Calculated properties

We ran r2SCAN+rVV10 on an intact Si–O bond close to the SiO2/GaN(1-100) interface (1.3 Å into the amorphous SiO2 from interface 1, total charge 0, reaction: among the atoms of Si-O + a free H atom, a step that forms O-H) (remark: one path at one site in one model; a more direct path may be much lower; not checked against measurements) and found that its saddle-point energy relative to the neutral site and a free H atom is 0.82 eV.

We ran r2SCAN on HSE06 geometries on Ti replacing Si paired with Cl replacing C (Ti_{Si}–Cl_{C}) in 4H-SiC [P63mc, #186] (4H polytype, charge -1, spin 1, on the quasi-cubic site of C and the quasi-cubic site of Si, about Cs symmetry, nucleus: Si with 3 C at 1.82 to 1.84 Å and 1 Cl at 2.22 Å, 3.8 Å from the atom with the most spin, mean of 2 alike) and found that its ∫(ρ↑ − ρ↓) dV over the atom's Voronoi cell is 0.035 electrons.

We ran r2SCAN on HSE06 geometries on Nb on Hf's site next to interstitial H in monoclinic HfO2 [P21/c] (charge -1, spin 1/2, about C1 symmetry, nucleus: O with 2 Hf at 2.01 to 2.09 Å, 1 Nb at 2.10 Å and 1 H at 2.13 Å, 2.1 Å from the atom with the most spin) and found that its oxygen-17 quadrupole coupling constant (QCC) is -1.86 MHz and its ∫(ρ↑ − ρ↓) dV over the atom's Voronoi cell is 0.035 electrons.

We ran r2SCAN-D4/SMD//B3LYP-D4 with no outer waters on the aqueous conversion of [Ta(HPO4)(H2PO4)(OH)3]⁻ (distorted octahedral, singlet, ligand bound by 3 phosphoryl O, protonated at phosphoryl O ×3) to [Ta(HPO4)(H2PO4)(OH)3(H2O)]⁻ (pentagonal bipyramidal, singlet, ligand bound by 3 phosphoryl O, protonated at phosphoryl O ×3) (balanced by liquid water; ligand, in any protonation state: phosphate) (remark: not checked against measurements) and found that its standard ΔG at 25 °C is 16.0 kJ mol⁻¹.

When bulk diffusion of B in fcc Cu is calculated with r2SCAN meta-GGA (remark: this method missed its lab check), the Q = E_f + Em (E_f = 0 if no defect must form) is 0.96 eV.

We ran RPBE on diffusion of the pair of substitutional S and a vacancy on Al sites along the Σ3 (112)[1-10] symmetric tilt grain boundary in L12 Al3Sc (remark: not checked against measurements) and found that its ΔE_seg (reference: same defect in bulk Al3Sc, negative = segregation favored) is -1.50 eV.

When C replacing O (C_{O}) in monoclinic ZrO2 [P21/c, #14] (on the O site with 4 Zr neighbours at a mean 2.21 Å, net spin 1 μB at charge -1 and 0 μB at charge -2) is calculated with HSE06 hybrid DFT (remark: one charge is never the lowest (negative U); the host also self-traps holes; from an extrapolated curve; such barriers missed their lab check, and real ones can be far lower), the Eb,p (classical, CC diagram, q = -2 before capture) is 1.09 eV.

We ran HSE06 hybrid DFT on Ti on Zn's site in ZnTe [F-43m] (in its lowest form at each charge) (remark: not checked against measurements) and found that its minimum eigenvalue of the elastic dipole tensor P(q = +1), electron chemical potential at the VBM (positive for a defect that expands the host) is 3.4 eV, its intermediate principal value of the elastic dipole tensor (positive = expansive) for charge state +1, Fermi level at the VBM is 3.4 eV and its largest eigenvalue of the defect force-dipole tensor at charge +1, with the Fermi level at the valence band edge (positive when the defect expands the lattice) is 4.2 eV.

When a vacancy of P in zinc-blende GaP [F-43m] (net spin 1 μB at charge +2 and 0 μB at charge +1) is calculated with HISS (remark: one charge is never the lowest (negative U)), the mass-weighted displacement ΔQ between charge states +2 and +1 is 6.56 amu^½ Å and the largest single-atom relaxation between charge states +2 and +1 is 0.51 Å.

We ran rev-vdW-DF2//r2SCAN+rVV10 on the reaction SiH3* + H* → SiH4(g) (recombinative desorption) at two neighbouring top atoms (Ga-SiH3 and Ga-H) on otherwise H-terminated GaN(0001) (H on three top atoms in four, 1.05 nm² cell) (remark: r2SCAN+rVV10 missed its lab check on barriers; a higher saddle may lie on the way; the saddle covers only a later part of the step; the saddle covers only part of the step; the surface rearranged as it relaxed) and found that its backward barrier from the adsorbed products is 0.24 eV.

When Si–O bond cleavage in the silicon oxynitride cluster model Si(NH2)2(OH)-OSiH3 by H3PO4 together with H3O⁺ in aqueous solution (3 further explicit waters, etchant at 1 mol/L, its parts already together, associative path) is calculated with ωB97M-V/C-PCM//B3LYP-D4 (remark: this method missed its lab check; the change with temperature is unreliable; probably overstates the barrier, as another protonated group would leave first), the log10 of the per-bond transition state theory rate in s⁻¹ at 80 °C with 1 M preformed etchant complex is 5.0 and the log10 of the per-bond transition state theory rate in s⁻¹ at 160 °C with 1 M preformed etchant complex is 6.4.

We ran HSE06 on r2SCAN geometries on an O atom (neighbours Ga at 1.85 Å (which has 3 O), In at 2.23 Å (5 O), In at 2.27 Å (6 O); 3.12 Å from the defect) at an O vacancy with one H 2.6 Å away (charge 0; as H on metal; the missing O was bonded to 2 In and 1 Ga; the metals nearest to the vacant site are Ga at 1.9 Å, In at 2.3 Å, In at 2.3 Å, Ga at 3.0 Å and In at 3.4 Å) in amorphous indium-gallium oxide (3:1 In:Ga) (remark: a learned potential made the glass; this form is never the stable one in HSE06) and found that its site-projected s spin magnetisation (PAW sphere) is 0.006 electrons and its p contribution to the atom's net spin in its projector augmented-wave (PAW) sphere is 0.069 electrons.

We ran RPBE//rev-vdW-DF2 on SiH4 adsorbed on silicon-terminated NiSi2(111) after deposition of 15.6 at./nm² of silicon (1.15 nm² cell) (remark: the same calculation in rev-vdW-DF2 missed its lab check on clean surfaces) and found that its adsorption energy, with more negative values meaning stronger binding is 0.11 eV and its adsorption energy relative to that on the clean surface (positive = destabilized) is 0.02 eV.

When an O atom (bonded to 1 In, 1 Ga and 2 Zn; 2.51 Å from the defect) at an O vacancy holding one H (charge -1; as H on metal; the missing O was bonded to 1 In, 1 Ga and 1 Zn; nearest metals Zn at 1.5 Å, In at 2.1 Å, Ga at 2.5 Å, Zn at 3.3 Å and Zn at 3.4 Å) in In-Ga-Zn oxide (amorphous, 5:1:3 metal atomic ratio) is calculated with HSE06 on r2SCAN geometries (remark: such values missed their lab check; a learned potential made the glass; it may ionize in a larger cell; metals trap two of the electrons, and in HSE06 such forms are almost never as stable as charge +1; the sign means little, as η is near 1), the C_Q(¹⁷O) is -1.69 MHz.

When the reactant complex of the gas-phase protolysis Al(CH3CH(CH3)O)(CH3)2 + PH3 → Al(CH3)2(PH2) + CH3CH(CH3)OH (singlet) is calculated with ωB97X-D3(BJ), the S − S(separated reactants) at 298 K and 1 bar is -152.5 J/(mol K) and the sum of Hirshfeld atomic charges Σq over the fragment from reactant 1 is -0.26 e.

When decohesion at a (110) layer of interstitial hydrogen atoms in GaAs [F-43m, #216] (4.4 H per nm² or 1 per primitive cell of the plane, neutral cell, cut between atomic planes 2.00 Å apart, with Ga and As outermost on both sides) is calculated with r2SCAN meta-GGA (remark: the guests' form in the crystal is probably only metastable), the decohesion stress at 0.25 Å opening without atomic relaxation is 9.27 GPa, the decohesion stress at 0.45 Å opening without atomic relaxation is 10.9 GPa, the decohesion stress at 0.65 Å opening without atomic relaxation is 10.2 GPa, the decohesion stress at 0.9 Å opening without atomic relaxation is 7.02 GPa, the decohesion stress at 1.4 Å opening without atomic relaxation is 1.90 GPa and the decohesion stress at 2.2 Å opening without atomic relaxation is 0.68 GPa.

We ran binary-encounter-Bethe (BEB) theory on Hartree-Fock orbitals with an ωB97M-V threshold on gaseous Al(SiH3)Cl2 (name: dichloro(silyl)aluminium) (remark: this method missed its lab check) and found that its maximum total ionisation cross section by electron impact is 13.1 Å².

We ran G0W0@ωB97X-D3(BJ)//ωB97X-D3(BJ) on gaseous NiBr(NH2) (name: amidobromonickel) (remark: not checked against measurements) and found that its binding energy of occupied level 1, counted from the highest, with levels of like energy grouped is 9.9 eV, its binding energy of occupied level 2, counted from the highest, with levels of like energy grouped is 10.0 eV, its binding energy of occupied level 3, counted from the highest, with levels of like energy grouped is 10.0 eV, its binding energy of occupied level 4, counted from the highest, with levels of like energy grouped is 10.6 eV, its binding energy of occupied level 5, counted from the highest, with levels of like energy grouped is 10.7 eV and its binding energy of occupied level 6, counted from the highest, with levels of like energy grouped is 11.1 eV.

When antipolar orthorhombic (Pbca) HfO2 with Eu on 18.8% of the cation sites and compensating vacancies on 4.69% of the O sites (stress-free, one quasi-random Hf26Eu6O61 cell) is calculated with r2SCAN meta-GGA (remark: not checked against measurements; a more distorted form of the stress-free antipolar phase is lower), the shortest edge length of the pseudo-cubic unit cell is 5.117 Å, the bpc (apc ≤ bpc ≤ cpc) is 5.159 Å and the long-axis lattice parameter of the pseudocubic cell is 5.258 Å.

We ran r2SCAN meta-GGA on an unsupported (101) film with a thickness of 1.22 nm, made of Al3Zr [I4/mmm, #139] (D023 structure, 25 atomic layers, both faces Al-terminated and cut 0.49 Å above the next Al layer, 300 K, current along [010], by projection on atomic spheres) and found that its fraction of the ballistic conductance carried by layer 1 from the top (Al) is 4.0 %, its fraction of the ballistic conductance carried by layer 2 from the top (Al) is 2.7 %, its fraction of the ballistic conductance carried by layer 3 from the top (Al) is 2.0 %, its fraction of the ballistic conductance carried by layer 4 from the top (Zr) is 12.9 %, its fraction of the ballistic conductance carried by layer 5 from the top (Al) is 1.6 % and its fraction of the ballistic conductance carried by layer 6 from the top (Zr) is 11.1 %.

We ran transition-state theory on r2SCAN+rVV10 on the reaction Si-H + HCl → Si-Cl + H2 of one molecule with one Si-H bond in hydrogenated a-Si containing 10 atomic percent hydrogen (represented by H12Si108) (at one 1.5 Å bond picked for a low product, with the attacked Si bonded to 1 H and 3 Si, and the leaving H to 1 Si) (remark: not checked against measurements; a learned potential made the glass; may be several orders of magnitude too high; no tunnelling or back reaction) and found that its log10 of the reaction rate constant k in s⁻¹ at 25 °C, starting from the molecular precursor state beside the bond is -1.1.

When an In atom (bonded to 5 O at 2.07 to 2.28 Å) in amorphous indium-gallium oxide (1:2 In:Ga) (defect-free, quenched sample 3) is calculated with LAK on r2SCAN geometries (remark: such values missed their lab check, which had only other elements; a learned potential made the glass), the indium-115 quadrupolar coupling C_Q is 324 MHz.

We ran PW6B95-D3(BJ)//ωB97X-D3(BJ) on the reactant complex of the gas-phase silylation Ir(acac)(CO)2 + Si2Cl6 → Ir(SiCl3)(CO)2 + SiCl3OC(CH3)(CHC(CH3)(O)) (singlet; acac: acetylacetonate) (remark: not checked against measurements) and found that its enthalpy relative to the separated reactants at 298 K is -30.8 kJ mol⁻¹.

When a Zn atom (bonded to 4 O; 3.29 Å from the defect) at interstitial H (charge +1; as a hydroxyl; nearest metals In at 2.6 Å, In at 2.7 Å, In at 3.0 Å, In at 3.1 Å and In at 3.1 Å) in amorphous indium-zinc oxide (2:1 In:Zn) is calculated with r2SCAN meta-GGA (remark: not checked against measurements; a learned potential made the glass; includes a lasting rearrangement of the glass; without the cell's charged background, about 0.2 eV higher per unit of positive charge; with the core hole its sign may differ), the Zn 1s XPS binding energy shift (initial-state approximation) referenced to the mean of all Zn sites in the defect-free film is 0.04 eV and the initial-state ΔBE(Zn 1s) vs. the same atom without the defect is 0.03 eV.